Calculated properties

Y₂PtGa (P2₁/m) | r2SCAN | nearest neighbours (Pt–Ga) 2.78 Å | nearest neighbours (Y–Pt) 2.94 Å
Co7Ni2Ir (C2/m) | r2SCAN | nearest neighbours (Co–Ni) 2.44 Å | nearest neighbours (Co–Co) 2.46 Å | nearest neighbours (Co–Ir) 2.55 Å
PdAg₂F (P6̄m2) | r2SCAN | nearest neighbours (Ag–F) 2.46 Å | nearest neighbours (Pd–Ag) 2.81 Å
Na₃Ca(BO₃)₂ (P3̄m1) | r2SCAN | nearest neighbours (B–O) 1.36 Å | nearest neighbours (Ca–O) 2.31 Å | nearest neighbours (Na–O) 2.33 Å
ordered ZnGa₀.₅Al₀.₅ (Pmma) | r2SCAN | nearest neighbours (Zn–Zn) 2.68 Å | nearest neighbours (Zn–Ga) 2.75 Å | nearest neighbours (Zn–Al) 2.78 Å
PuOsGeH2 (Cmcm) | r2SCAN | nearest neighbours (Os–H) 1.73 Å | nearest neighbours (Pu–H) 2.32 Å | nearest neighbours (Os–Ge) 2.61 Å
SrIrF₆ (C2/m) | r2SCAN | nearest neighbours (Ir–F) 1.92 Å | nearest neighbours (Sr–F) 2.61 Å
C₁₆H₁₆N₂O₁₀Zn (P1) | r2SCAN+rVV10 | nearest neighbours (H–O) 0.97 Å | nearest neighbours (H–C) 1.08 Å | nearest neighbours (C–O) 1.23 Å | nearest neighbours (N–C) 1.35 Å | nearest neighbours (C–C) 1.37 Å | nearest neighbours (Zn–O) 1.94 Å
Rb₂In₂(Te₄O₁₀)(TeO₃)₂ (P1̄) | r2SCAN | nearest neighbours (Te–O) 1.87 Å | nearest neighbours (In–O) 2.15 Å | nearest neighbours (Rb–O) 2.84 Å
Lu₂SeS₂ (Immm) | r2SCAN+rVV10 | nearest neighbours (Lu–S) 2.65 Å | nearest neighbours (Lu–Se) 2.79 Å
KMgInAs2 (C2/m) | r2SCAN+rVV10 | nearest neighbours (Mg–As) 2.62 Å | nearest neighbours (In–As) 2.64 Å | nearest neighbours (K–As) 3.28 Å
Pb2AlUS6 (P21/c) | r2SCAN | nearest neighbours (Al–S) 2.43 Å | nearest neighbours (U–S) 2.61 Å | nearest neighbours (Pb–S) 2.90 Å
NaReO₂F₂ (Cmcm) | r2SCAN | nearest neighbours (Re–O) 1.84 Å | nearest neighbours (Re–F) 2.03 Å | nearest neighbours (Na–F) 2.36 Å
In₅Np₂Cl₁₂ (C2/m) | r2SCAN+U | nearest neighbours (In–Cl) 2.73 Å | nearest neighbours (Np–Cl) 2.81 Å
La12Ru2Pt5 (C2/m) | r2SCAN | nearest neighbours (La–Ru) 2.73 Å | nearest neighbours (La–Pt) 2.86 Å
CsCu2PuCl8 (P-3m1) | r2SCAN+rVV10 | nearest neighbours (Cu–Cl) 2.14 Å | nearest neighbours (Pu–Cl) 2.60 Å | nearest neighbours (Cs–Cl) 3.55 Å
Cu2FeSnS4 (I-42m) | r2SCAN | nearest neighbours (Cu–S) 2.30 Å | nearest neighbours (Fe–S) 2.32 Å | nearest neighbours (Sn–S) 2.45 Å
YRuGe₂ (Immm) | r2SCAN | nearest neighbours (Ru–Ge) 2.43 Å | nearest neighbours (Y–Ge) 2.93 Å | nearest neighbours (Y–Ru) 3.11 Å
Sr₈Cr₃N₈ (C2/m) | r2SCAN | nearest neighbours (Cr–N) 1.70 Å | nearest neighbours (Sr–N) 2.53 Å
La10Si3Sb3 (P-62m) | r2SCAN | nearest neighbours (La–Si) 3.15 Å | nearest neighbours (La–La) 3.19 Å | nearest neighbours (La–Sb) 3.19 Å
Cu₂Co(AsO₄)₂ (P1̄) | r2SCAN+U | nearest neighbours (As–O) 1.66 Å | nearest neighbours (Cu–O) 1.93 Å | nearest neighbours (Co–O) 1.97 Å
La₂MgZn₂ (P4/mbm) | r2SCAN | nearest neighbours (Zn–Zn) 2.89 Å | nearest neighbours (La–Zn) 3.12 Å | nearest neighbours (Mg–Zn) 3.22 Å
CaMgAg (C2/m) | r2SCAN | nearest neighbours (Mg–Ag) 2.81 Å | nearest neighbours (Ca–Ag) 3.17 Å
Mo₄Fe₂Si₅ (Ibam) | r2SCAN | nearest neighbours (Fe–Si) 2.38 Å | nearest neighbours (Mo–Si) 2.41 Å | nearest neighbours (Si–Si) 2.42 Å